Simulation summary

With HSE06, we obtain for the (11-20) surface of Sc2Au4ZnGa in R-3m (11.5 Å film) a calculated Eg of 0.00 eV. Calculations on a (100)-oriented Ag2In3 surface in C2/m (9.0 Å film) with HSE06 (remark: doubtful: it includes the strain energy of another functional's geometry) yield a surface energy γ of 0.38 J m⁻². With PBEsol, we obtain for a neutral Ta vacancy (site 4 of 5) in Ta11Ru in C2/m (24-atom cell, Ta-rich) a defect formation enthalpy ΔHf of 3.71 eV. Calculations on MgNb17C9 in Cm with r²SCAN+rVV10 yield a DOS within ~0.4 eV of EF of 0.465 states/eV per atom. Calculations on Ba3Mg6Cu2AgIn3 in Fmm2 with r2SCAN (remark: doubtful: it includes the strain energy of another functional's geometry) yield a formation energy of -0.22 eV atom⁻¹. With HSE06, we obtain for a neutral Ti-on-Zr antisite in HfZrTi2As2 in I4mm (30-atom cell, from the pure elements) (remark: doubtful: it includes the strain energy of another functional's geometry) a defect formation enthalpy ΔHf of 0.77 eV. Calculations on an Au atom occupying a Pd lattice site in ScPd in Pm-3m (1 in 16) with PBEsol yield a DOS within ~0.4 eV of EF of 0.719 states/eV per atom. With r²SCAN+D3(BJ), we obtain for the (001) surface of TaNb2Mo2Si10 in Fmmm (11.4 Å film) a surface energy γ of 2.45 J m⁻². With N12, we obtain for a (100)-oriented Ca2Pt2Sn surface in Immm (6.7 Å film) (remark: doubtful: it includes the strain energy of another functional's geometry) a surface energy γ of 0.97 J m⁻². Calculations on the (110) surface of Li2CaGe in Fm-3m (11.6 Å film) with PBEsol yield a surface energy γ of 0.82 J m⁻². With HSE06, we obtain for an Ir atom occupying a Co lattice site in Sc3CoAl5 in Amm2 (1 in 4) a DOS within ~0.4 eV of EF of 0.358 states/eV per atom. Calculations on V12Al3Sn in Pmmm with PBEsol yield a DOS within ~0.4 eV of EF of 1.316 states/eV per atom. Calculations on RbAlS2 in Ama2 with r2SCAN yield a unit-cell edge length a of 5.803 Å, a cell length b of 12.39 Å and a lattice constant c of 7.064 Å. Calculations on a (101)-oriented La5Cu4Zn surface in P4/mmm (3.5 Å film) with vdW-DF (remark: doubtful: it includes the strain energy of another functional's geometry) yield a surface energy γ of 1.26 J m⁻². Calculations on an As atom occupying a S lattice site (next to 3 Mo) in TiMo3S2Se6 in Cm (1 in 4) with rVV10 yield a ΔE_sub of 1.84 eV. Calculations on the (001) surface of ZrTiSi in I4/mmm (14.7 Å film) with PBEsol yield a surface energy γ of 2.00 J m⁻².